Simulation summary

Al2MnGeO6 (space group R3, no. 146) / PBEsol / lowest optical-branch frequency at the BZ center (negative for an imaginary mode) 158.4 cm-1
Cd2GaFe3 (space group P4/mmm, no. 123) / PBEsol / Voigt–Reuss–Hill shear modulus 42.42 GPa / polycrystalline Young's modulus (Hill) 114.6 GPa / elastic stiffness c11 226.8 GPa / elastic stiffness c12 50.10 GPa / elastic stiffness c13 115.2 GPa / elastic stiffness c33 141.9 GPa
In4AlN3As2 (space group Cm), -2% uniaxial strain along [010] / r2SCAN / a 12.43 angstrom / b-axis lattice constant 3.643 angstrom / c-axis length 9.437 angstrom / density ρ 6.123 g cm⁻³ / mean nearest-neighbour distance 2.168 angstrom / shortest Al nearest-neighbour distance 1.877 angstrom
Ag5Al4 (space group P-1) / EAM (force field) (remark: without LO-TO splitting) / highest Γ-point phonon frequency 253 cm-1